At the B3LYP-D4/C-PCM level, the first transition state of Al-O bond breaking in the aqueous etching of Al2O3 by NH3 (modeled with the Al(OH)2(H2O)-OAl(OH)2(H2O) cluster) (3 further explicit waters, etchant at 1 mol/L, a path on which the metal first binds the new group; at this point: Al-N forms) shows a distance between the central Al and the leaving O of 1.813 Å, a magnitude of the imaginary frequency ν‡ of 160 1/cm, an internuclear distance of the nascent Al–N bond of 2.844 Å and a bond angle between the attacking and departing groups of 71 deg.
According to B3LYP-D4/C-PCM, the first intermediate in the aqueous cleavage of the Al-O bond of Al(OH)2(H2O)-OSi(OH)3 (a cluster model of a silicate of Al) by oxalic acid (3 further explicit waters, etchant at 1 mol/L, a path on which the metal first binds the new group; at this point: with the bond whole and a new group other than water on the metal) has a distance between the central Al and the leaving O of 1.764 Å.